## Zr3Pd7Si4 (C2/m)
r2SCAN results
formation energy per atom: -0.86 eV atom⁻¹

## Mg3Pt4Cu (P4/mmm)
r2SCAN results
formation energy per atom: -0.74 eV atom⁻¹

## LaPtGa3 (I-4m2)
r2SCAN results
formation energy per atom: -0.83 eV atom⁻¹

## BaGaAl (#8)
r2SCAN results
formation energy per atom: -0.43 eV atom⁻¹

## Ba3Ni2P4 (#12)
r2SCAN results
formation energy per atom: -0.93 eV atom⁻¹

## La2Ag2Al (#12)
r2SCAN results
formation energy per atom: -0.32 eV atom⁻¹

## Cs2CeBr2Cl4 (#139)
r2SCAN+rVV10 results
formation energy per atom: -2.28 eV atom⁻¹

## MnRh6SiAs3 (#187)
r2SCAN results
formation energy per atom: -0.61 eV atom⁻¹

## InAl3Te4 (#186)
r2SCAN+rVV10 results
formation energy per atom: -0.43 eV atom⁻¹

## Li3TiF6 (C2/c)
r2SCAN+U results
formation energy per atom: -3.39 eV atom⁻¹

## CaMoN2 (#194)
r2SCAN results
formation energy per atom: -1.08 eV atom⁻¹

## MgInGaTe4 (#82)
r2SCAN+rVV10 results
formation energy per atom: -0.59 eV atom⁻¹

## La6MgAl5 (#65)
r2SCAN results
formation energy per atom: -0.34 eV atom⁻¹

## Ca3AuZn2 (P4/mmm)
r2SCAN results
formation energy per atom: -0.42 eV atom⁻¹

## NiCo3Te8 (#166)
r2SCAN+rVV10 results
formation energy per atom: -0.17 eV atom⁻¹

## HgBeSe2 (#115)
r2SCAN results
formation energy per atom: -0.52 eV atom⁻¹

## TaMoGaC (#187)
r2SCAN results
formation energy per atom: -0.35 eV atom⁻¹

## La3Au3Zn8 (#71)
r2SCAN results
formation energy per atom: -0.49 eV atom⁻¹

## Mn2O(PO4)2 (Pnma)
r2SCAN+U results
formation energy per atom: -2.09 eV atom⁻¹

## K3Mg2VF9 (P-3m1)
r2SCAN+U results
formation energy per atom: -3.42 eV atom⁻¹

## BaPd2GeSb (#129)
r2SCAN results
formation energy per atom: -0.78 eV atom⁻¹

## NbAu8Al2 (#12)
r2SCAN results
formation energy per atom: -0.14 eV atom⁻¹

## Mo2CoRh (#47)
r2SCAN results
formation energy per atom: -0.01 eV atom⁻¹

## Ca2Rh5AgB2 (#127)
r2SCAN results
formation energy per atom: -0.47 eV atom⁻¹